Relaxed structures from a DFT study of B on Si's site next to N on O's site in Si2N2O (Cmc21)

They can include metastable forms and reference structures, such as a clean host or a free molecule. Learned potentials proposed many of the starting structures, and made any amorphous part.

A periodic cell (BN65O31Si63, charge -1, net moment 1 μB), relaxed in DD-r2SCAN (31.1% exact exchange):
160
Lattice="-4.4162 -8.2106 -9.6588 4.4162 8.2106 -9.6588 13.2486 2.7369 0" pbc="T T T"
N 1.941 -0.68 -17.659
N 6.352 2.06 -17.654
N 11.31 2.062 -17.659
O 13.249 3.867 -17.153
O 8.831 1.138 -17.124
Si 1.562 0.819 -16.905
Si 7.266 0.821 -16.9
Si 10.401 0.837 -16.88
Si 11.685 3.556 -16.893
N 2.474 -2.058 -15.236
N 1.934 0.67 -15.246
N 6.874 0.675 -15.24
N 10.774 0.704 -15.22
N 2.47 3.413 -15.243
N 6.352 3.411 -15.236
N 11.312 3.414 -15.246
O -0.01 -1.159 -14.723
O 8.832 -1.118 -14.721
O 4.394 1.613 -14.693
O 8.843 4.335 -14.708
Si 1.542 -0.822 -14.479
Si 7.264 -0.824 -14.493
Si 10.399 -0.794 -14.48
Si 2.82 1.913 -14.474
Si 5.964 1.914 -14.48
Si 7.282 4.644 -14.481
Si 11.689 1.956 -14.425
Si 10.422 4.62 -14.424
N 2.48 -3.419 -12.822
N 6.358 -3.415 -12.834
N 1.929 -0.681 -12.819
N 6.881 -0.68 -12.831
N 10.775 -0.648 -12.822
N 2.41 2.065 -12.818
N 6.342 2.057 -12.819
N 11.271 2.136 -12.79
N 10.791 4.713 -12.77
N 6.881 4.796 -12.823
N 15.183 7.542 -12.834
N 13.077 3.719 -12.451
O 0 -4.341 -12.31
O 4.411 -1.612 -12.312
O 8.814 1.12 -12.305
O 4.398 3.849 -12.311
O 8.856 6.578 -12.323
Si 1.563 -4.656 -12.073
Si -1.571 -4.63 -12.076
Si 2.844 -1.911 -12.071
Si 5.975 -1.919 -12.076
Si 1.461 0.816 -12.076
Si 7.259 0.817 -12.07
Si 10.397 0.877 -12.074
B 11.619 3.524 -12.094
Si 2.828 3.553 -12.074
Si 5.968 3.558 -12.07
Si 10.428 6.223 -12.078
Si 7.294 6.29 -12.075
N 11.309 3.413 -10.528
N -1.941 -4.791 -10.413
N 1.937 -4.795 -10.409
N 6.897 -4.795 -10.415
N 2.483 -2.056 -10.405
N 6.351 -2.063 -10.413
N 1.917 0.682 -10.41
N 6.88 0.67 -10.406
N 10.76 0.683 -10.415
N 2.469 3.422 -10.406
N 6.345 3.416 -10.406
N 6.904 6.151 -10.412
N 10.765 6.156 -10.406
N 11.31 8.89 -10.409
N 15.186 8.893 -10.415
O -0.002 -6.602 -9.896
O 4.416 -3.876 -9.892
O 0 -1.156 -9.89
O 8.828 -1.136 -9.89
O 4.405 1.607 -9.895
O 8.836 4.338 -9.898
O 4.419 7.077 -9.9
O 13.247 7.089 -9.892
Si -1.566 -6.289 -9.661
Si 1.564 -6.296 -9.659
Si 2.852 -3.557 -9.657
Si 5.981 -3.561 -9.655
Si 1.552 -0.818 -9.66
Si 7.264 -0.827 -9.651
Si 10.395 -0.808 -9.668
Si 2.836 1.913 -9.664
Si 5.97 1.914 -9.656
Si 11.681 1.961 -9.731
Si 7.282 4.648 -9.659
Si 10.428 4.614 -9.723
Si 5.986 7.386 -9.663
Si 11.676 7.383 -9.663
Si 14.808 7.398 -9.651
Si 16.103 10.127 -9.659
N -1.938 -6.151 -7.998
N 2.479 -3.416 -7.993
N 6.357 -3.417 -7.996
N 1.943 -0.676 -7.994
N 6.893 -0.687 -7.985
N 10.77 -0.676 -8.002
N 2.477 2.066 -7.994
N 6.348 2.054 -7.992
N 11.307 2.073 -8.039
N 6.896 4.794 -7.995
N 10.78 4.79 -8.032
N 11.311 7.535 -7.998
N 15.185 7.546 -7.988
O -0.002 -4.341 -7.475
O 4.421 -1.609 -7.471
O 8.831 1.134 -7.479
O 4.416 3.872 -7.476
O 13.253 3.87 -7.476
O 8.834 6.6 -7.478
Si 10.406 0.837 -7.271
Si 11.683 3.558 -7.271
Si 10.402 6.28 -7.269
Si 1.563 -4.652 -7.239
Si -1.569 -4.65 -7.246
Si 2.855 -1.915 -7.241
Si 5.983 -1.93 -7.22
Si 1.567 0.823 -7.244
Si 7.268 0.816 -7.239
Si 2.849 3.567 -7.241
Si 5.98 3.558 -7.243
Si 7.27 6.294 -7.24
N 2.483 -2.065 -5.578
N 6.355 -2.079 -5.558
N 1.942 0.68 -5.579
N 6.887 0.669 -5.577
N 10.783 0.682 -5.602
N 2.472 3.427 -5.578
N 6.357 3.411 -5.579
N 11.311 3.411 -5.599
N 10.778 6.143 -5.598
O 0.008 -1.129 -5.055
O 8.833 -1.117 -5.081
O 4.411 1.613 -5.066
O 8.833 4.342 -5.067
Si 1.575 -0.822 -4.826
Si 7.265 -0.836 -4.821
Si 10.395 -0.813 -4.841
Si 2.847 1.927 -4.829
Si 5.977 1.911 -4.828
Si 11.689 1.918 -4.84
Si 10.4 4.649 -4.842
Si 7.267 4.654 -4.828
N 1.96 -0.674 -3.165
N 6.904 -0.7 -3.159
N 2.471 2.074 -3.167
N 6.348 2.051 -3.164
N 11.305 2.063 -3.176
O 8.825 1.137 -2.651
O 13.252 3.859 -2.657
Si 1.571 0.824 -2.417
Si 7.261 0.804 -2.415
Si 10.39 0.826 -2.419
Si 11.685 3.558 -2.42
N 1.938 0.679 -0.753

A periodic cell (BN65O31Si63, charge +1, net moment 1 μB), relaxed in r2SCAN:
160
Lattice="-4.4423 -8.2515 -9.7119 4.4423 8.2515 -9.7119 13.327 2.7505 0" pbc="T T T"
N 6.38 2.085 -17.767
N 1.932 -0.683 -17.746
N 11.394 2.062 -17.737
O 8.886 1.167 -17.251
O 13.33 3.916 -17.229
Si 1.572 0.822 -16.975
Si 10.455 0.825 -16.992
Si 7.312 0.852 -17.028
Si 11.764 3.575 -16.982
N 6.402 3.454 -15.357
N 2.504 -2.055 -15.326
N 1.941 0.665 -15.293
N 6.942 0.704 -15.347
N 10.812 0.68 -15.313
N 2.492 3.425 -15.318
N 11.39 3.431 -15.313
O 4.449 1.629 -14.855
O -0.003 -1.176 -14.798
O 8.893 4.345 -14.803
O 8.876 -1.165 -14.718
Si 7.317 -0.806 -14.667
Si 10.474 -0.829 -14.552
Si 2.875 1.915 -14.567
Si 11.755 1.919 -14.561
Si 6.01 1.958 -14.601
Si 7.322 4.686 -14.58
Si 10.465 4.676 -14.56
Si 1.573 -0.851 -14.539
N 6.409 -3.474 -12.887
N 5.301 -0.752 -12.888
N 10.843 -0.689 -12.883
N 6.852 -0.616 -12.93
N 2.524 2.022 -12.888
N 6.388 2.104 -12.917
N 11.375 2.07 -12.889
N 6.935 4.831 -12.906
N 10.848 4.826 -12.89
N 15.248 7.538 -12.89
N 2.403 -3.313 -12.843
N 1.932 -0.794 -12.838
O -0.009 -4.364 -12.386
O 8.888 1.085 -12.414
O 4.425 3.909 -12.4
O 13.35 3.862 -12.401
O 8.887 6.654 -12.398
Si -1.572 -4.691 -12.13
Si 1.564 -4.662 -12.139
B 2.26 -2.028 -12.11
Si 6.192 -2.031 -12.083
Si 1.596 0.775 -12.134
Si 10.481 0.818 -12.133
Si 7.326 0.945 -12.109
Si 2.859 3.551 -12.14
Si 5.994 3.612 -12.145
Si 11.773 3.58 -12.138
Si 7.316 6.335 -12.144
Si 10.459 6.336 -12.14
N 2.381 -2.077 -10.637
N -1.946 -4.826 -10.457
N 1.94 -4.825 -10.479
N 6.926 -4.837 -10.455
N 1.934 0.689 -10.46
N 6.942 0.703 -10.464
N 10.815 0.686 -10.458
N 2.504 3.427 -10.464
N 6.376 3.44 -10.474
N 11.388 3.44 -10.466
N 6.945 6.187 -10.469
N 10.816 6.189 -10.463
N 11.393 8.937 -10.467
N 15.267 8.921 -10.46
N 6.416 -2.075 -10.434
O -0.001 -6.663 -9.967
O 4.431 -3.827 -10.006
O -0.018 -1.149 -9.961
O 8.884 -1.147 -9.979
O 4.44 1.585 -9.957
O 8.881 4.334 -9.964
O 4.441 7.093 -9.966
O 13.325 7.082 -9.961
Si 2.841 -3.537 -9.797
Si -1.571 -6.338 -9.7
Si 1.568 -6.328 -9.725
Si 6 -3.605 -9.685
Si 1.559 -0.827 -9.745
Si 7.333 -0.796 -9.684
Si 10.462 -0.83 -9.706
Si 2.867 1.919 -9.709
Si 5.996 1.945 -9.694
Si 11.746 1.93 -9.706
Si 7.313 4.678 -9.712
Si 10.451 4.674 -9.717
Si 6.012 7.423 -9.709
Si 11.758 7.423 -9.718
Si 14.896 7.41 -9.708
Si 16.198 10.152 -9.697
N 2.491 -3.401 -8.105
N 1.952 -0.68 -8.073
N -1.934 -6.194 -8.023
N 6.377 -3.441 -8.026
N 6.941 -0.671 -8.03
N 10.814 -0.69 -8.033
N 2.503 2.071 -8.037
N 6.38 2.085 -8.025
N 11.377 2.068 -8.032
N 6.946 4.824 -8.039
N 10.82 4.819 -8.037
N 11.389 7.574 -8.037
N 15.26 7.565 -8.032
O 4.447 -1.589 -7.554
O -0.005 -4.328 -7.539
O 8.88 1.162 -7.537
O 4.442 3.92 -7.515
O 13.324 3.902 -7.523
O 8.88 6.67 -7.534
Si -1.571 -4.676 -7.278
Si 1.574 -4.642 -7.322
Si 2.873 -1.916 -7.31
Si 6.01 -1.92 -7.276
Si 1.575 0.824 -7.297
Si 7.311 0.845 -7.272
Si 10.449 0.824 -7.281
Si 2.871 3.58 -7.281
Si 6.016 3.6 -7.262
Si 11.753 3.577 -7.285
Si 7.308 6.334 -7.285
Si 10.445 6.333 -7.305
N 2.507 -2.063 -5.633
N 6.378 -2.061 -5.607
N 1.951 0.678 -5.623
N 6.943 0.697 -5.604
N 10.82 0.675 -5.607
N 2.487 3.429 -5.609
N 11.366 3.429 -5.607
N 6.39 3.465 -5.585
N 10.816 6.184 -5.613
O 8.874 -1.157 -5.115
O 0.001 -1.148 -5.12
O 4.449 1.611 -5.093
O 8.86 4.373 -4.987
Si 1.576 -0.828 -4.869
Si 7.308 -0.818 -4.854
Si 10.444 -0.84 -4.856
Si 2.872 1.917 -4.858
Si 6.021 1.944 -4.851
Si 11.756 1.908 -4.861
Si 10.442 4.662 -4.86
Si 7.279 4.73 -4.797
N 1.94 -0.684 -3.191
N 6.94 -0.669 -3.181
N 11.4 2.033 -3.18
N 2.491 2.062 -3.185
N 6.417 2.098 -3.187
O 8.895 1.16 -2.677
O 13.326 3.902 -2.66
Si 1.578 0.82 -2.426
Si 7.323 0.839 -2.429
Si 10.455 0.799 -2.423
Si 11.778 3.512 -2.407
N 1.94 0.68 -0.752

A periodic cell (BN65O31Si63, net moment 2 μB), relaxed in r2SCAN:
160
Lattice="-4.4423 -8.2515 -9.7119 4.4423 8.2515 -9.7119 13.327 2.7505 0" pbc="T T T"
N 1.944 -0.685 -17.751
N 11.387 2.07 -17.751
N 6.377 2.068 -17.748
O 13.328 3.91 -17.261
O 8.88 1.167 -17.228
Si 1.568 0.828 -17.005
Si 7.308 0.83 -16.992
Si 10.455 0.844 -16.98
Si 11.758 3.58 -16.996
N 2.496 -2.068 -15.321
N 1.92 0.68 -15.324
N 6.92 0.679 -15.321
N 10.824 0.708 -15.304
N 2.492 3.436 -15.325
N 6.379 3.428 -15.316
N 11.402 3.44 -15.326
O -0.014 -1.164 -14.764
O 8.884 -1.141 -14.809
O 4.415 1.596 -14.768
O 8.895 4.329 -14.779
Si 1.559 -0.834 -14.571
Si 7.308 -0.829 -14.57
Si 10.456 -0.807 -14.56
Si 2.838 1.926 -14.569
Si 5.998 1.919 -14.558
Si 7.32 4.662 -14.557
Si 11.743 1.957 -14.523
Si 10.477 4.646 -14.522
N 2.5 -3.437 -12.893
N 6.384 -3.433 -12.899
N 1.935 -0.68 -12.89
N 6.933 -0.685 -12.896
N 10.84 -0.649 -12.892
N 2.399 2.082 -12.898
N 6.375 2.063 -12.887
N 11.33 2.164 -12.862
N 6.919 4.816 -12.89
N 15.26 7.581 -12.902
N 10.871 4.734 -12.847
O 0.001 -4.339 -12.387
O 4.435 -1.593 -12.389
O 8.871 1.153 -12.385
O 4.416 3.862 -12.395
O 8.912 6.598 -12.408
N 13.123 3.744 -12.261
Si -1.574 -4.654 -12.14
Si 1.568 -4.679 -12.138
Si 2.869 -1.932 -12.133
Si 6.009 -1.925 -12.141
Si 1.557 0.808 -12.116
Si 7.305 0.824 -12.136
Si 10.452 0.868 -12.138
B 11.585 3.53 -12.142
Si 2.839 3.586 -12.137
Si 5.998 3.572 -12.136
Si 7.334 6.32 -12.141
Si 10.491 6.27 -12.142
N 11.351 3.423 -10.593
N -1.942 -4.812 -10.467
N 1.939 -4.818 -10.464
N 6.948 -4.816 -10.467
N 2.5 -2.068 -10.46
N 6.378 -2.069 -10.466
N 1.935 0.685 -10.452
N 6.934 0.678 -10.46
N 10.82 0.686 -10.471
N 2.488 3.439 -10.46
N 6.371 3.435 -10.461
N 6.959 6.185 -10.465
N 10.827 6.188 -10.463
N 11.385 8.936 -10.464
N 15.266 8.94 -10.468
O -0.002 -6.656 -9.964
O 4.442 -3.912 -9.961
O 8.88 -1.157 -9.96
O 0 -1.149 -9.963
O 4.433 1.593 -9.963
O 8.889 4.333 -9.966
O 4.447 7.089 -9.963
O 13.325 7.099 -9.96
Si 11.75 1.949 -9.77
Si 10.472 4.659 -9.757
Si -1.572 -6.324 -9.714
Si 1.569 -6.33 -9.711
Si 2.872 -3.583 -9.707
Si 6.014 -3.58 -9.709
Si 1.566 -0.836 -9.697
Si 7.309 -0.832 -9.705
Si 10.452 -0.822 -9.717
Si 2.868 1.935 -9.701
Si 6.007 1.921 -9.708
Si 7.321 4.668 -9.713
Si 6.019 7.421 -9.716
Si 11.751 7.424 -9.712
Si 14.891 7.436 -9.702
Si 16.203 10.175 -9.712
N 11.377 2.086 -8.082
N 10.84 4.816 -8.071
N -1.938 -6.182 -8.038
N 2.504 -3.435 -8.033
N 6.382 -3.435 -8.036
N 1.947 -0.684 -8.029
N 6.945 -0.692 -8.027
N 10.824 -0.677 -8.044
N 2.5 2.076 -8.03
N 6.374 2.062 -8.034
N 6.946 4.814 -8.038
N 11.388 7.572 -8.038
N 15.264 7.581 -8.028
O -0.001 -4.337 -7.527
O 4.447 -1.595 -7.521
O 8.881 1.163 -7.533
O 4.441 3.915 -7.53
O 13.333 3.904 -7.54
O 8.888 6.65 -7.531
Si -1.574 -4.666 -7.288
Si 1.569 -4.673 -7.279
Si 2.878 -1.926 -7.274
Si 6.016 -1.933 -7.263
Si 1.574 0.829 -7.277
Si 7.312 0.824 -7.28
Si 10.459 0.844 -7.307
Si 2.869 3.59 -7.276
Si 6.012 3.577 -7.283
Si 11.757 3.579 -7.304
Si 7.317 6.326 -7.286
Si 10.463 6.32 -7.301
N 2.509 -2.075 -5.602
N 6.383 -2.085 -5.586
N 1.942 0.686 -5.604
N 6.937 0.677 -5.606
N 10.837 0.691 -5.629
N 2.497 3.447 -5.604
N 6.383 3.43 -5.608
N 11.389 3.432 -5.626
N 10.834 6.176 -5.623
O 0.009 -1.156 -5.091
O 8.885 -1.149 -5.116
O 4.436 1.6 -5.106
O 8.885 4.346 -5.107
Si 7.311 -0.836 -4.851
Si 10.453 -0.813 -4.869
Si 2.867 1.933 -4.852
Si 6.009 1.919 -4.855
Si 11.762 1.926 -4.863
Si 7.314 4.669 -4.856
Si 10.46 4.67 -4.865
Si 1.583 -0.83 -4.849
N 1.969 -0.677 -3.178
N 6.955 -0.706 -3.176
N 2.494 2.084 -3.18
N 6.375 2.059 -3.179
N 11.38 2.073 -3.189
O 8.876 1.163 -2.677
O 13.331 3.898 -2.683
Si 1.578 0.831 -2.428
Si 7.307 0.815 -2.428
Si 10.448 0.839 -2.43
Si 11.758 3.58 -2.431
N 1.94 0.686 -0.752

A periodic cell (BN65O31Si63, charge -1, net moment 1 μB), relaxed in r2SCAN:
160
Lattice="-4.4423 -8.2515 -9.7119 4.4423 8.2515 -9.7119 13.327 2.7505 0" pbc="T T T"
N 1.945 -0.685 -17.753
N 11.385 2.07 -17.753
N 6.381 2.068 -17.748
O 13.328 3.904 -17.258
O 8.883 1.162 -17.226
Si 1.57 0.825 -16.997
Si 7.31 0.827 -16.992
Si 10.461 0.843 -16.972
Si 11.756 3.576 -16.986
N 2.496 -2.065 -15.317
N 1.937 0.675 -15.328
N 6.921 0.681 -15.321
N 10.831 0.71 -15.3
N 2.491 3.433 -15.323
N 6.384 3.43 -15.316
N 11.388 3.434 -15.328
O -0.01 -1.185 -14.813
O 8.885 -1.141 -14.811
O 4.418 1.604 -14.779
O 8.897 4.34 -14.793
Si 1.549 -0.827 -14.557
Si 7.308 -0.83 -14.572
Si 10.459 -0.8 -14.559
Si 2.836 1.921 -14.552
Si 5.997 1.922 -14.558
Si 7.328 4.665 -14.559
Si 11.762 1.965 -14.504
Si 10.484 4.643 -14.503
N 2.503 -3.437 -12.889
N 6.388 -3.434 -12.901
N 1.935 -0.685 -12.887
N 6.93 -0.686 -12.898
N 10.831 -0.654 -12.889
N 2.424 2.073 -12.886
N 6.373 2.065 -12.886
N 11.341 2.146 -12.858
N 6.927 4.817 -12.89
N 15.264 7.579 -12.901
N 10.855 4.736 -12.838
N 13.149 3.734 -12.529
O 0 -4.344 -12.386
O 4.438 -1.602 -12.388
O 8.867 1.144 -12.381
O 4.422 3.882 -12.388
O 8.91 6.623 -12.4
B 11.699 3.544 -12.16
Si -1.578 -4.652 -12.141
Si 1.57 -4.676 -12.138
Si 2.863 -1.918 -12.135
Si 6.009 -1.926 -12.142
Si 1.456 0.822 -12.141
Si 7.304 0.824 -12.135
Si 10.456 0.88 -12.138
Si 2.843 3.572 -12.139
Si 6 3.577 -12.135
Si 7.339 6.323 -12.14
Si 10.491 6.257 -12.143
N 11.385 3.431 -10.583
N -1.945 -4.813 -10.467
N 1.94 -4.817 -10.463
N 6.946 -4.817 -10.469
N 2.505 -2.064 -10.459
N 6.381 -2.071 -10.467
N 1.919 0.687 -10.463
N 6.929 0.676 -10.46
N 10.817 0.688 -10.468
N 2.491 3.441 -10.46
N 6.374 3.435 -10.46
N 6.953 6.184 -10.466
N 10.821 6.188 -10.46
N 11.385 8.936 -10.463
N 15.268 8.939 -10.468
O -0.002 -6.653 -9.96
O 4.442 -3.913 -9.956
O 0 -1.182 -9.952
O 8.88 -1.159 -9.954
O 4.431 1.597 -9.959
O 8.889 4.341 -9.962
O 4.445 7.094 -9.963
O 13.325 7.107 -9.955
Si 11.753 1.969 -9.782
Si 10.489 4.634 -9.775
Si -1.574 -6.322 -9.713
Si 1.571 -6.329 -9.711
Si 2.87 -3.576 -9.709
Si 6.014 -3.58 -9.707
Si 1.559 -0.824 -9.711
Si 7.309 -0.832 -9.704
Si 10.455 -0.814 -9.719
Si 2.854 1.92 -9.717
Si 6.003 1.922 -9.708
Si 7.327 4.67 -9.711
Si 6.019 7.421 -9.715
Si 11.747 7.418 -9.715
Si 14.894 7.433 -9.703
Si 16.2 10.175 -9.711
N 11.383 2.082 -8.079
N 10.835 4.811 -8.073
N -1.942 -6.184 -8.039
N 2.502 -3.435 -8.034
N 6.386 -3.435 -8.036
N 1.947 -0.682 -8.034
N 6.942 -0.692 -8.027
N 10.826 -0.681 -8.043
N 2.5 2.074 -8.035
N 6.378 2.063 -8.033
N 6.945 4.816 -8.036
N 11.386 7.57 -8.038
N 15.267 7.581 -8.028
O -0.001 -4.345 -7.524
O 4.447 -1.599 -7.521
O 8.884 1.157 -7.529
O 4.442 3.91 -7.526
O 13.332 3.908 -7.526
O 8.886 6.652 -7.528
Si -1.576 -4.671 -7.284
Si 1.571 -4.673 -7.278
Si 2.874 -1.923 -7.279
Si 6.016 -1.937 -7.259
Si 1.574 0.829 -7.283
Si 7.313 0.822 -7.278
Si 10.467 0.843 -7.309
Si 2.867 3.586 -7.28
Si 6.014 3.578 -7.282
Si 11.754 3.577 -7.309
Si 7.315 6.327 -7.279
Si 10.461 6.313 -7.307
N 2.506 -2.073 -5.605
N 6.385 -2.086 -5.586
N 1.946 0.685 -5.607
N 6.936 0.676 -5.605
N 10.839 0.688 -5.629
N 2.494 3.446 -5.606
N 6.386 3.431 -5.607
N 11.386 3.431 -5.626
N 10.834 6.175 -5.626
O 0.009 -1.153 -5.09
O 8.885 -1.139 -5.118
O 4.437 1.603 -5.103
O 8.885 4.345 -5.104
Si 1.584 -0.829 -4.851
Si 10.455 -0.818 -4.866
Si 2.866 1.935 -4.854
Si 6.011 1.919 -4.853
Si 11.76 1.925 -4.865
Si 7.312 4.676 -4.853
Si 10.46 4.67 -4.867
Si 7.31 -0.84 -4.847
N 1.966 -0.679 -3.179
N 6.952 -0.703 -3.174
N 2.494 2.082 -3.181
N 6.378 2.06 -3.178
N 11.38 2.071 -3.19
O 8.878 1.162 -2.673
O 13.331 3.896 -2.68
Si 1.579 0.83 -2.429
Si 7.306 0.812 -2.427
Si 10.45 0.833 -2.431
Si 11.757 3.578 -2.432
N 1.942 0.685 -0.754
